Compound; Symmetry; Method; Formation energy [eV per atom]
hexagonal niobium vanadium carbide (NbV2C); P63/mmc; r2SCAN; -0.3